Calculations on the (110) facet of orthorhombic Ba2YInO5 (Ima2) with r²SCAN yield a specific surface energy of 1.07 J/m2. With r²SCAN, we obtain for the (331) surface of LiMnPd2 (Fm-3m) a specific surface energy of 1.41 J/m2. With r²SCAN, we obtain for the (100) facet of orthorhombic Sr23HgZr4O32 (Amm2) a specific surface energy of 0.65 J/m2. With r2SCAN+rVV10, we obtain for the (11-20) surface of InAl3Te6 (P32) (remark: perhaps lowered by a distortion) a specific surface energy of 0.54 J/m2. Calculations on the (010) facet of triclinic SnTa2TeO10 (P1) with r²SCAN yield a specific surface energy of 1.08 J/m2. With r²SCAN, we obtain for the (101) surface of Nb10ZnAl4 (I4/m) a specific surface energy of 2.27 J/m2. Calculations on the (110) facet of tetragonal Na7BiS2 (I4_1md) with r2SCAN+rVV10 yield a specific surface energy of 0.48 J/m2. Calculations on the (0001) facet of hexagonal CsC9 (P6/mmm) with r²SCAN yield a specific surface energy of 0.06 J/m2. Calculations on the (102) facet of orthorhombic Ac3CBi (Pnma) with r²SCAN yield a specific surface energy of 0.61 J/m2. With r²SCAN, we obtain for the (010) surface of LiV3Cu3 (Cmmm) a specific surface energy of 0.98 J/m2. Calculations on the (010) facet of monoclinic Cd15Zn16HfSiTe31 (Cm) with r²SCAN yield a specific surface energy of 0.28 J/m2. With r²SCAN, we obtain for the (10-11) surface of CdHf2Zr2N3 (P63/mmc) a specific surface energy of 1.92 J/m2. With r²SCAN, we obtain for the (001) facet of tetragonal Ti3Ta2Re4Pd (P4/mmm) a specific surface energy of 1.98 J/m2. Calculations on the (101) facet of triclinic PbLa7GaAl7O24 (P1) with r²SCAN yield a specific surface energy of 1.51 J/m2. Calculations on the (105) facet of orthorhombic Li2TaO3 (Immm) with r²SCAN yield a specific surface energy of 0.99 J/m2. Calculations on the (101) facet of orthorhombic SnS2 (Pnma) with r2SCAN+rVV10 yield a specific surface energy of 0.25 J/m2. With r2SCAN+rVV10, we obtain for the (310) facet of cubic BaSr3O4 (Pm-3m) a specific surface energy of 0.85 J/m2. Calculations on the (210) facet of tetragonal Sc2InGa2 (P4/mbm) with r²SCAN yield a specific surface energy of 1.28 J/m2. Calculations on the (11-1) facet of monoclinic Be3Al2C3 (Cm) with r²SCAN (remark: may be polar) yield a specific surface energy of 1.78 J/m2. With r²SCAN, we obtain for the (010) surface of Ir3Sb2Te9 (Cmcm) a specific surface energy of 0.06 J/m2. With r²SCAN, we obtain for the (001) facet of orthorhombic Ca5Y4Ge10 (Amm2) a specific surface energy of 0.52 J/m2. Calculations on the (10-2) facet of monoclinic NaNbTe2 (P2_1/m) with r2SCAN+rVV10 yield a specific surface energy of 0.49 J/m2. Calculations on the (10-11) facet of rhombohedral La2Pd6Si (R-3m) with r²SCAN yield a specific surface energy of 1.12 J/m2. Calculations on the (110) facet of tetragonal SrBeI4 (I4_1/amd) with r2SCAN+rVV10 yield a specific surface energy of 0.21 J/m2. Calculations on the (01-1) facet of triclinic BiHf4Zr3O16 (P1) with r²SCAN yield a specific surface energy of 1.31 J/m2. With r²SCAN, we obtain for the (41-50) facet of rhombohedral Ga13SbAs7P7 (R3) a specific surface energy of 0.62 J/m2. With r²SCAN, we obtain for the (110) facet of monoclinic Mg4W3TeO16 (P2) a specific surface energy of 1.07 J/m2. With r2SCAN+rVV10, we obtain for the (011) surface of GeSeS (I212121) a specific surface energy of 0.58 J/m2. Calculations on the (110) facet of monoclinic NaSbSe2 (C2/c) with r2SCAN+rVV10 yield a specific surface energy of 0.31 J/m2. With r²SCAN, we obtain for the (011) facet of orthorhombic MnNiSn (Cmcm) a specific surface energy of 1.11 J/m2. With r²SCAN, we obtain for the (10-10) facet of hexagonal Ta4Fe2Al (P6/mmm) a specific surface energy of 2.72 J/m2. With r²SCAN, we obtain for the (0001) facet of rhombohedral RbNb3Mo2O14 (R-3m) (remark: may be polar) a specific surface energy of 0.64 J/m2.